First-principles data

| Formula | Case | Theory | Hirshfeld charge on the Sb atom [e] | Least positive Hirshfeld charge on one Cl atom [e] | Most positive Hirshfeld charge on one Cl atom [e] | Hirshfeld charge on the diethylamido ligand [e] | Hirshfeld spin population on the Sb atom | Lowest Hirshfeld spin population on one Cl atom |
|---|---|---|---|---|---|---|---|---|
| gaseous SbCl2(NEt2)⁻ | doublet, anion of: dichloro(diethylamido)antimony | ωB97X-D3(BJ) | 0.24 | -0.46 | -0.45 | -0.33 | 0.78 | 0.04 |